{"formula": "Hf3Se2", "sg": "I4/mmm", "xc": "r2SCAN+rVV10", "computed fundamental gap including spin–orbit effects [eV]": 0.00}
{"formula": "ReCrO4", "sg": "C2/m, #12", "xc": "r2SCAN+U", "computed fundamental gap including spin–orbit effects [eV]": 0.00}
{"formula": "AgNiAuO4", "sg": "Imma", "xc": "r2SCAN+U", "computed fundamental gap including spin–orbit effects [eV]": 0.00}
{"formula": "ordered Hg0.75Cd0.25Te", "sg": "P-43m, #215", "xc": "r2SCAN+rVV10", "computed fundamental gap including spin–orbit effects [eV]": 0.00}